Simulation summary

With HSE06 on r2SCAN geometries, we obtain for an O atom (bonded to 3 Ga and 1 Zn; 3.47 Å from the defect) at an O vacancy (charge 0; the missing O was bonded to 1 In, 1 Ga and 2 Zn; nearest metals Zn at 1.7 Å, In at 1.7 Å, Zn at 1.8 Å, Ga at 2.4 Å and Ga at 3.6 Å) in a-InGaZnO (In:Ga:Zn = 1:4:1) (remark: such values missed their lab check; a learned potential made the glass) a ¹⁷O C_Q of -3.13 MHz.
Calculations on an O atom (bonded to 3 In and 1 Ga; 3.20 Å from the defect) at an O vacancy (charge 0; the missing O was bonded to 2 In and 1 Ga; nearest metals Ga at 1.6 Å, In at 1.9 Å, In at 2.6 Å, Ga at 3.1 Å and In at 3.6 Å) in amorphous In-Ga oxide (In:Ga = 2:1) with LAK on r2SCAN geometries (remark: such values missed their lab check; a learned potential made the glass) yield a ¹⁷O C_Q of 2.60 MHz.
Calculations on an O atom (bonded to 4 Ga; 3.65 Å from the defect) at interstitial H (charge -1; as a hydroxyl; nearest metals Ga at 2.5 Å, Ga at 2.6 Å, In at 2.9 Å, In at 3.1 Å and Ga at 3.3 Å) in a-InGaO (In:Ga = 1:2) with r2SCAN (remark: such values missed their lab check; a learned potential made the glass; it may ionize in a larger cell; metals trap two of the electrons, and in HSE06 such forms are almost never as stable as charge +1) yield a ¹⁷O C_Q of 3.09 MHz and an asymmetry η_Q of the quadrupole coupling tensor of 0.40.
Calculations on an O atom (of a hydroxyl; neighbours Ga at 1.97 Å (which has 5 O), Ga at 1.97 Å (5 O); H at 0.974 Å; 0.97 Å from the defect) at interstitial H (charge +1; as a hydroxyl; nearest metals Ga at 2.4 Å, Ga at 2.5 Å, Ga at 2.9 Å, Ga at 2.9 Å and In at 3.4 Å) in a-InGaZnO (In:Ga:Zn = 2:3:1) with LAK on r2SCAN geometries (remark: such values missed their lab check; a learned potential made the glass) yield a ¹⁷O C_Q of -6.24 MHz and an asymmetry η_Q of the quadrupole coupling tensor of 0.69.
Calculations on an O atom (bonded to 3 Ga; 2.07 Å from the defect) at interstitial H (charge +1; as a hydroxyl; nearest metals Ga at 2.3 Å, Ga at 2.5 Å, Ga at 2.5 Å, Ga at 2.7 Å and Ga at 3.2 Å) in a-InGaO (In:Ga = 1:5) with LAK on r2SCAN geometries (remark: such values missed their lab check; a learned potential made the glass; the sign means little, as η is near 1) yield a ¹⁷O C_Q of -3.82 MHz.
With r2SCAN, we obtain for an O atom (bonded to 3 Ga; 3.12 Å from the defect) at an O vacancy with one H 2.8 Å away (charge -1; as H on metal; the missing O was bonded to 3 Ga; the metals nearest to the vacant site are Ga at 1.5 Å, Ga at 1.6 Å, Ga at 2.3 Å, Ga at 2.9 Å and Ga at 3.1 Å) in a-GaZnO (Ga:Zn = 5:1) (remark: such values missed their lab check; a learned potential made the glass; metals trap two of the electrons) a ¹⁷O C_Q of 4.55 MHz and an asymmetry η_Q of the quadrupole coupling tensor of 0.34.
Calculations on an O atom (bonded to 3 Ga at 1.83 to 1.99 Å) in a-GaZnO (Ga:Zn = 2:1) (sample 4, generated by quenching, no defect introduced) with HSE06 on r2SCAN geometries (remark: such values missed their lab check; a learned potential made the glass) yield a ¹⁷O C_Q of 5.72 MHz.
Calculations on an O atom (bonded to 1 Ga and 2 Zn; 3.90 Å from the defect) at interstitial H (charge +1; as a hydroxyl; nearest metals Ga at 2.4 Å, Ga at 2.4 Å, Zn at 2.5 Å, Zn at 2.6 Å and Zn at 2.9 Å) in a-GaZnO (Ga:Zn = 1:1) with HSE06 on r2SCAN geometries (remark: such values missed their lab check; a learned potential made the glass; the sign means little, as η is near 1) yield a ¹⁷O C_Q of 4.75 MHz.